First-principles data

Within RPBE on rescaled r²SCAN geometries, one additional S atom incorporated in an amorphous Ti35Al15N50 matrix (cell average, θ = 1/2 at the most stable site, in equilibrium with ideal-gas triplet S2) (remark: not checked against measurements; a site's energy may be too low, if the glass itself settled; a most stable site has a host atom moved to another place, and a lower one may have been missed; the glass itself settled at a site, which makes this unsure; a learned potential made the glass) is found to have a log10 of the gas pressure in bar (25 °C) of -59.5, a log10 of the gas pressure in bar (100 °C) of -45.6 and a log10 of the gas pressure in bar (400 °C) of -21.0.
(Y, P) co-doped monoclinic HfO2 (P21/c) with 3.12% Y and 3.12% P on the cation sites (relaxed lattice parameters and positions (zero stress), one Hf30YPO64 SQS, no configurational averaging) was studied in HSE06 hybrid DFT, where its mean static permittivity (at fixed strain) equals 16.8, its lowest principal static permittivity (at fixed strain) equals 14.6, its middle principal static permittivity (at fixed strain) equals 17.1 and its highest principal static permittivity (at fixed strain) equals 18.7.
An H atom (neighbours Ga at 1.62 Å (which has 3 O), Zn at 1.79 Å (3 O); nearest O at 2.56 and 2.64 Å) at an O vacancy with one H 2.2 Å away (charge -1; as H on metal; the missing O was bonded to 2 Ga and 1 Zn; the metals nearest to the vacant site are Ga at 1.6 Å, Ga at 1.7 Å, Zn at 2.4 Å, Ga at 3.0 Å and Ga at 3.1 Å) in amorphous Ga-Zn-O with Ga:Zn = 5:1 was studied in r2SCAN meta-GGA (remark: such values missed their lab check, which had only other elements; a learned potential made the glass; metals trap two of the electrons), where its quadrupole coupling C_Q of ²H equals 0.083 MHz and its field-gradient asymmetry η equals 0.10.
the reaction Co(Cp)* → Co(cyclo[CCHCHCHCH])* + H* on Co/Si-terminated CoSi2(110) was studied in harmonic transition-state theory on r²SCAN+rVV10//rev-vdW-DF2 (remark: the same calculation in rev-vdW-DF2 missed its lab check on barriers), where its log10 of the forward rate constant in s⁻¹ (200 °C) equals 4.1, its log10 of the forward rate constant in s⁻¹ (300 °C) equals 5.8, its log10 of the forward rate constant in s⁻¹ (400 °C) equals 7.0 and its log10 of the backward rate constant in s⁻¹ (300 °C, per site at unit coverages) equals 6.0.
SiH3(NMe2) adsorbed on Si(100)-(2×1), with one Br on each dimer atom (molecularly adsorbed at 0.85 per nm²) was studied in r²SCAN+rVV10, where its deformation energy of the surface equals 0.00 eV, its deformation energy of the adsorbate equals 0.00 eV, its interaction energy of the deformed adsorbate and surface equals -0.38 eV and its nonlocal dispersion term of the adsorption energy equals -0.23 eV.
Within PBEsol on HSE06 geometries, cadmium at a substitutional site (CdGe) in Ge (at the measured lattice, charge -1, spin 1/2, about Cs symmetry, nucleus: Ge with 3 Ge at 2.41 to 2.45 Å and 1 Cd at 2.52 Å, 4.12 Å from the atom with the most spin, mean of 2 alike) (remark: probably depends on the cell's size; sensitive to the k-mesh) is found to have a net spin on the atom (in its Voronoi cell) of 0.031 electrons.
Y on Hf's site next to interstitial H in HfO2 [Pca21] (charge +1, spin 1/2, about C1 symmetry, nucleus: H with 1 O at 0.97 Å, 2 Hf at 2.42 Å and 1 Y at 2.75 Å, part of the defect, 2.98 Å from the atom with the most spin) was studied in r²SCAN on HSE06 geometries (remark: the electron may be partly the host's own), where its isotropic ¹H hyperfine coupling a equals -0.12 MHz, its axial ¹H hyperfine coupling b (A∥ = a + 2b) equals 2.16 MHz and its net spin on the atom (in its Voronoi cell) equals -0.001 electrons.
an adsorbed W monomer at a type-B step (triangular microfacet) on Ru(0001) was studied in transition-state theory on r²SCAN+rVV10 with PBEsol's prefactor (remark: this method missed its lab check on barriers; the adatom is metastable, as it's lower once it enters or rearranges the surface; the program warned about an electronic state; the slab's magnetism may be an artefact), where its rate per path of hopping on the terrace (25 °C) equals 46 s⁻¹, its rate per path of hopping on the terrace (100 °C) equals 6600 s⁻¹, its rate per path of hopping on the terrace (250 °C) equals 1.9e+06 s⁻¹ and its rate per path of hopping on the terrace (400 °C) equals 4.3e+07 s⁻¹.
Within HSE06 ΔSCF on r²SCAN+rVV10 geometries, an As atom (in AsH; bonded to H, and to N and Si of the surface) of reacted AsH3 (split into AsH (on N and Si), H (on Si) and H (on N)) on bare β-Si3N4(0001) (coverage 0.67 per nm²) (remark: not checked against measurements; the surface is metastable, as it has a lower form; other products may be lower) is found to have a core-level As 3d5/2 binding-energy shift (relative to As bonded to 3 H in gaseous AsH3) of -1.16 eV.
Within r²SCAN-D4//ωB97X-D3(BJ), the reactant complex of the gas-phase protolysis Ta((CH3)3CN)(N(CH3)2)3 + CH3CH(CH3)OH → Ta(CH3CH(CH3)O)((CH3)3CN)(N(CH3)2)2 + HN(CH3)2 (singlet) (remark: not checked against measurements) is found to have an enthalpy at 298 K relative to the separated reactants of -32.5 kJ/mol.
Zirconium-site niobium paired with oxygen-site nitrogen (NbZr–NO) in monoclinic ZrO2 (charge +1, spin 1/2, on the O site with 3 Zr at a mean 2.09 Å, about C1 symmetry, nucleus: O with 1 Nb at 1.91 Å and 2 Zr at 2.18 to 2.26 Å, 2.66 Å from the atom with the most spin) was studied in r²SCAN on HSE06 geometries (remark: this charge is never the stable one; the sign means little, as η is near 1), where its quadrupole coupling eQVzz/h of ¹⁷O equals -1.40 MHz.
Within r²SCAN ΔSCF, a Zn atom (with a share of the trapped electrons; neighbours O at 1.98, 2.00 and 2.18 Å; nearest metal Zn at 2.46 Å; 1.67 Å from the defect) at an O vacancy (charge 0; the missing O was bonded to 4 Zn; nearest metals Zn at 1.7 Å, Zn at 1.7 Å, Zn at 1.8 Å, Zn at 2.4 Å and Zn at 3.2 Å) in amorphous In-Zn oxide (In:Zn = 1:5) (remark: not checked against measurements; a learned potential made the glass) is found to have a core-level Zn 2p binding-energy shift (relative to its element's mean in the defect-free film) of 0.29 eV.